Calculated properties

We ran r2SCAN on carbon in an interstitial position in trigonal Ta2N (space group P-31m, trigonal) (another low site, C next to 6 Ta, host N displaced off the lattice sites, 2.14 Å from the nearest ideal Ta site) and found that its nearest C–Ta separation is 2.17 Å and its off-centre distance of C from the nearest N vacancy site is 2.5 Å.